DFT results

Task: estimate the DFT-PBE result for LaMg2Sr (Fm-3m, cubic).
Answer: magnetic moment per atom 0.00 μ_B/atom

Task: estimate the DFT-r2SCAN result for FeS6Ti3 (P-31c, trigonal).
Answer: average discharge voltage to a 0.05 V cutoff vs. Li metal 1.14 V, lithium storage capacity with a lower cutoff voltage of 0.05 V 821 mAh/g and ΔV/V0 after Li uptake to a lower cutoff of 0.05 V 91 %

Q: What does PBE0 give for BaSiO3 (Cmc21)?
A: The magnetic moment per atom is 0.00 μ_B/atom.

Q: What does rev-vdW-DF2 give for LaTe3 (Cmcm, orthorhombic)?
A: The ΔHf is -1.10 eV atom⁻¹.

Task: estimate the DFT-HSE06 result for HfNiSi (Pnma, orthorhombic).
Answer: calculated bandgap energy 0.00 eV

Q: What does DFT-r2SCAN give for demicheleite-(Cl) (BiSCl) (Pnma)?
A: The clamped-ion permittivity ε∞ computed with the r2SCAN functional is 6.56.

Task: estimate the DFT-r2SCAN result for BReW (Fmmm, orthorhombic).
Answer: volume 11.9 Å^3/atom

Q: What does r2SCAN+rVV10 give for Ag2Rb2S4Si (Fddd, orthorhombic)?
A: The ΔHf is -0.92 eV atom⁻¹.